First-principles data

At the DFT-r2SCAN level, Be2BPN4 (Pc) shows a volume per atom of 7.2 A^3/atom.